Calculated properties

- cubic KBaBiSnO6 (F-43m): r2SCAN (remark: with spin-orbit coupling) energy above the convex hull of competing phases 43 meV atom⁻¹
- monoclinic Ba2(SO4)2·H2O (P21): r2SCAN energy above the convex hull of competing phases 32 meV atom⁻¹
- NbRuSi2 (Pnma): r2SCAN energy above the convex hull of competing phases 24 meV atom⁻¹, E_coh 6.16 eV per atom, DOS at E_F 0.41 per eV per atom
- orthorhombic W7Re2B4C7 (Pmm2): r2SCAN energy above the convex hull of competing phases 21 meV atom⁻¹, E_coh 7.69 eV per atom, DOS at E_F 0.22 per eV per atom
- Ti3CrC4 (R-3m): r2SCAN energy above the convex hull of competing phases 36 meV atom⁻¹, DOS at E_F 0.20 per eV per atom
- cubic TlSbO3 (Fd-3m): r2SCAN+rVV10 (remark: with spin-orbit coupling) energy above the convex hull of competing phases 51 meV atom⁻¹
- Ba4Sr12LaAsS16 (P-1): r2SCAN+rVV10 energy above the convex hull of competing phases 32 meV atom⁻¹, E_coh 5.02 eV per atom
- trigonal copper technetium oxide CuTcO4 (P3121): r2SCAN energy above the convex hull of competing phases 22 meV atom⁻¹
- Cu4Ga3AlTe8 (P-4): r2SCAN+rVV10 energy above the convex hull of competing phases 4 meV atom⁻¹, E_coh 3.42 eV per atom
- hexagonal barium cerium iridium oxide Ba3CeIr2O9 (P63/mmc): r2SCAN energy above the convex hull of competing phases -8 meV atom⁻¹
- CsNa2P11 (P21): r2SCAN energy above the convex hull of competing phases 10 meV atom⁻¹
- Ti12Si17As7 (Amm2): r2SCAN energy above the convex hull of competing phases 36 meV atom⁻¹, DOS at E_F 0.23 per eV per atom